Q: What does B2GP-PLYP-D3(BJ)//ωB97X-D3(BJ) give for the gas-phase dissociative ionization e⁻ + FeCpH → FeH⁺ + Cp + 2 e⁻ (remark: not checked against measurements)?
A: The thermochemical onset at 0 K is 11.18 eV.

Q: What does CCSD(T)//ωB97X-D3(BJ) give for the gas-phase EI fragmentation pathway SiFBrI2 + e⁻ → SiBrI2 + F⁺ + 2e⁻ (remark: not checked against measurements)?
A: The thermochemical onset at 0 K is 23.59 eV.

Task: estimate the ωB97M-V//ωB97X-D3(BJ) result for the gas-phase ion-pair formation e⁻ + CF3OCF3 → CF3O⁻ + CF3⁺ + e⁻ (parent molecule: bis(trifluoromethyl) ether) (remark: not checked against measurements).
Answer: thermochemical onset at 0 K 9.04 eV

Q: What does PBE0-D3(BJ)//ωB97X-D3(BJ) give for the fragmentation of an isolated GeH2(NH2) molecule into GeH2⁻ and NH2 upon electron attachment (remark: not checked against measurements)?
A: The thermochemical onset at 0 K is 1.44 eV.